Simulation summary

1. missing O atom with 2 Al in place of 2 of its Hf neighbours near the interface of monoclinic HfO2(001) on amorphous SiO2, 0.7 Å from interface 1 in m-HfO2: TASK (remark: one site in one model; a metastable level in HSE06; involves a charge at which the stack's own anions bond to each other; the same calculation in HSE06 missed its lab check) defect level (+2/+1) measured from the valence band edge of monoclinic HfO2 0.39 eV